Computed values

Q: What does r2SCAN meta-GGA give for HfZrGe2 [No. 26]?
A: The reflectivity for light of wavelength 450 nm is 45 %, the reflectivity for light of wavelength 550 nm is 48 %, the reflectivity for light of wavelength 633 nm is 51 % and the reflectivity for light of wavelength 650 nm is 52 %.

Q: What does r2SCAN meta-GGA give for RhCu5Au6 [Immm]?
A: The reflectivity for light of wavelength 450 nm is 56 %, the reflectivity for light of wavelength 550 nm is 66 %, the reflectivity for light of wavelength 633 nm is 69 % and the reflectivity for light of wavelength 650 nm is 69 %.

Task: estimate the r2SCAN meta-GGA result for Ta6O13 [No. 12].
Answer: reflectivity for light of wavelength 450 nm 20 %, reflectivity for light of wavelength 550 nm 23 %, reflectivity for light of wavelength 633 nm 34 % and reflectivity for light of wavelength 650 nm 37 %

Q: What does r²SCAN+rVV10 give for Ba5La3Te8 [No. 166]?
A: The reflectivity for light of wavelength 450 nm is 23 %, the reflectivity for light of wavelength 550 nm is 14 %, the reflectivity for light of wavelength 633 nm is 10 % and the reflectivity for light of wavelength 650 nm is 9 %.